{"formula": "NbRh3", "sg": "Pm-3m", "xc": "revPBE", "elastic stiffness constant C44 [GPa]": 175.5, "ν_VRH": 0.258, "polycrystalline P-wave velocity [km s⁻¹]": 6.266, "polycrystalline transverse sound velocity [km s⁻¹]": 3.577, "Debye temperature from elastic constants [K]": 480.3}
{"formula": "B1 SrSe", "xc": "optB86b-vdW", "conduction-band effective mass [m_0]": 0.38}
{"formula": "titanium aluminum nitride (TiAlN2)", "sg": "P4/nmm, tetragonal", "xc": "PBEsol", "density of states within about 0.2 eV of the Fermi energy [states/eV per atom]": 0.192}
{"formula": "VSe", "sg": "P63/mmc", "expt.": "a = 3.587, c = 5.989 Å (hexagonal)", "xc": "PBEsol", "remark": "not the ground state", "mass density [g cm⁻³]": 6.502, "average nearest-neighbour interatomic distance [Å]": 2.551, "lattice constant a [Å]": 3.646, "unit cell dimension c [Å]": 5.764, "average distance from the Se site to its 6 nearest neighbors [Å]": 2.551}